Formula & Space group & Case & Functional & Result \\
\hline
Nb3TiS6 & P6322 & lead-for-titanium substitution, 1/4 substitution & r2SCAN & density of states within about 0.4 eV of the Fermi energy 0.284 states/eV per atom; spin polarization near EF 64.65 %; net spin magnetization integrated over the cell 2.443 μ_B; largest single-site spin moment (m_max) 0.913 μ_B \\
1T-zirconium ditelluride & P-3m1 & - & HSE12 & density of states within about 0.4 eV of the Fermi energy 0.126 states/eV per atom \\
Al4CuPt3Ca2 & C222 & nickel-for-aluminum substitution (site 1 of 3), 1/12 substitution & PBEsol & density of states within about 0.4 eV of the Fermi energy 0.508 states/eV per atom \\
ScLa3Mg4 & P4/mmm & - & PBEsol & density of states within about 0.4 eV of the Fermi energy 1.033 states/eV per atom; G_VRH 20.89 GPa; Young's modulus E in the Hill approximation 53.22 GPa; c11 47.36 GPa; c12 35.49 GPa; c13 34.26 GPa \\
Sn3CuAu2 & C2/m & - & r2SCAN+SOC & density of states within about 0.4 eV of the Fermi energy 0.352 states/eV per atom \\
Ir4La2GeSi3 & P-4m2 & neutral iridium interstitial, cell size N_atoms = 30 & HSE06 & density of states within about 0.4 eV of the Fermi energy 0.321 states/eV per atom \\
Cu4ScP2 & P42/mnm & neutral antisite scandium on the copper sublattice, cell size N_atoms = 28 & r2SCAN+D3(BJ)-ATM & density of states within about 0.4 eV of the Fermi energy 0.263 states/eV per atom \\
Pd2YMg & P4/mmm & neutral yttrium monovacancy, cell size N_atoms = 32 & SCAN & density of states within about 0.4 eV of the Fermi energy 0.409 states/eV per atom \\
Ba5Pt2In & Fmmm & - & rev-vdW-DF2 & density of states within about 0.4 eV of the Fermi energy 0.770 states/eV per atom \\
MnPt2Cu5 & Pbam & neutral Pt-on-Mn antisite, 32-atom cell & HISS & density of states within about 0.4 eV of the Fermi energy 0.203 states/eV per atom; spin polarization near EF -0.70 %; net spin magnetization integrated over the cell 4.696 μ_B; largest single-site spin moment (m_max) 4.438 μ_B \\
Ag2Au10Ca & P-1 & magnesium-for-silver substitution, 1/4 substitution & r2SCAN & density of states within about 0.4 eV of the Fermi energy 0.253 states/eV per atom \\
6R-TaS2 & R3m & - & SCAN+rVV10 & density of states within about 0.4 eV of the Fermi energy 0.517 states/eV per atom \\
molybdenum diphosphide & Cmc21 & arsenic-for-phosphorus substitution (5-fold site), 12.5% As-doped & SCAN+rVV10 & density of states within about 0.4 eV of the Fermi energy 0.167 states/eV per atom \\
orthorhombic lanthanum cuprate & - & tellurium-for-copper substitution, 1/4 substitution & HSE06 & density of states within about 0.4 eV of the Fermi energy 0.087 states/eV per atom \\
AlFe4Hf & F-43m & tungsten-for-hafnium substitution, 1/4 substitution & r2SCAN+rVV10 & density of states within about 0.4 eV of the Fermi energy 0.620 states/eV per atom; spin polarization near EF -0.41 %; net spin magnetization integrated over the cell 29.7 μ_B; largest single-site spin moment (m_max) 2.240 μ_B \\
Al2Au3NiZr2 & P3m1 & neutral interstitial carbon, cell size N_atoms = 32 & LDA & density of states within about 0.4 eV of the Fermi energy 0.425 states/eV per atom \\
Zr2Pd9Zn & P4/mmm & Ti substituting for Zr, 1 in 4 & r2SCAN & density of states within about 0.4 eV of the Fermi energy 0.485 states/eV per atom \\
rock-salt zirconium nitride & - & lutetium-for-zirconium substitution, 1/27 substitution & HSE06 & density of states within about 0.4 eV of the Fermi energy 0.256 states/eV per atom \\
AgZnIn & P3m1 & - & PBEsol & density of states within about 0.4 eV of the Fermi energy 0.316 states/eV per atom \\
Ca5Cu2In & Fmmm & Zn substituting for In, 1 in 4 & PBEsol & density of states within about 0.4 eV of the Fermi energy 0.692 states/eV per atom \\
Y5S7 & C2/m & selenium-for-sulfur substitution (site 2 of 4), 1/21 substitution & rev-vdW-DF2 & density of states within about 0.4 eV of the Fermi energy 0.175 states/eV per atom \\
MoTaHf2Si2 & Pmc21 & neutral tantalum interstitial, cell size N_atoms = 24 & r2SCAN+SOC & density of states within about 0.4 eV of the Fermi energy 0.340 states/eV per atom \\
Ga4Zn3PdBa2 & P-4m2 & neutral antisite palladium on the zinc sublattice (4-fold site), cell size N_atoms = 30 & r2SCAN+SOC & density of states within about 0.4 eV of the Fermi energy 0.447 states/eV per atom \\
Ta2Se & P4/nmm & cadmium-for-tantalum substitution (13-fold site), 1/16 substitution & rVV10 & density of states within about 0.4 eV of the Fermi energy 0.483 states/eV per atom \\